First-principles data

[PBE+D3(BJ)] monoclinic Mo2S3Se in P21/m, uniaxial [010] strain of +0.5% (remark: doubtful): effective mass of electrons = 0.86 m_e
[rev-vdW-DF2] tetragonal CdSn3O4 in P4mm: effective mass of electrons = 0.95 m_e